Simulation summary

Co(PF3)2 on the Si-terminated (111) surface of CoSi2 / rev-vdW-DF2 / nearest surface Si distance from adsorbate Co 2.34 Å / shortest adsorbate-surface Co-Co bond length 2.67 Å / longest Co–P bond in the adsorbed species 2.09 Å / internal F-P bond length of the adsorbate 1.58 Å
Co(CO)3 adsorbed on Co/Si-terminated CoSi(100) / rev-vdW-DF2 (remark: some starts fell apart, so it may be short-lived) / nearest surface Si distance from adsorbate Co 2.12 Å / shortest adsorbate-surface Co-Co bond length 2.62 Å / nearest surface Co distance from adsorbate C 1.83 Å / longest Co–C bond in the adsorbed species 2.01 Å / longest C–O bond in the adsorbed species 1.18 Å